First-principles data

diamond cubic Si [#227], tellurium–sulfur complex (Te$_{\mathrm{Si}}$–S$_{\mathrm{Si}}$), charge +1, spin 1/2, about Cs symmetry, nucleus: Si with 4 Si at 2.35 to 2.36 Å, 3.85 Å from the atom with the most spin, mean of 2 alike by HSE (remark: probably depends on the cell's size; sensitive to the k-mesh; the isotropic part lacks core polarization) → ²⁹Si HFC A$_{xx}$ (principal value of smallest magnitude) -18.6 MHz, middle principal silicon-29 HFC value by magnitude -18.8 MHz, ²⁹Si A-tensor eigenvalue of greatest magnitude -20.6 MHz
3C-CSi [#216], silicon-site iridium (Ir$_{\mathrm{Si}}$), 3C polytype, charge 0, spin 1/2, about Cs symmetry, nucleus: Si with 4 C at 1.88 to 1.91 Å, 3.1 Å from the atom with the most spin by HSE (remark: probably depends on the cell's size; the isotropic part lacks core polarization) → ²⁹Si HFC A$_{xx}$ (principal value of smallest magnitude) -9.86 MHz, middle principal silicon-29 HFC value by magnitude -10.0 MHz, ²⁹Si A-tensor eigenvalue of greatest magnitude -12.2 MHz